DFT results

Q: What does PBEsol on HSE06 geometries give for substitutional S complexed with substitutional Mg in diamond (C) (charge +1, spin 1/2, about C3v symmetry, nucleus: C with 4 C at 1.50 to 1.55 Å, 2.4 Å from the atom with the most spin, mean of 3 alike)?
A: The A_iso(¹³C) is 4.31 MHz, the b(¹³C) (where A∥ = a + 2b) is 1.48 MHz and the local spin population from Voronoi analysis is 0.010 electrons.